Simulation summary

Zn₅CdSSe₅ (P3m1, #156), -1.6% [112̄0] uniaxial strain
functional: r2SCAN
electron effective mass m*: 0.13 m_e